Computed values

In the lab, TiC (Fm-3m) shows a bulk modulus of 241 GPa (single crystal, 298 K). Within r²SCAN, rock-salt titanium(IV) carbide is found to have a bulk modulus of 262 GPa.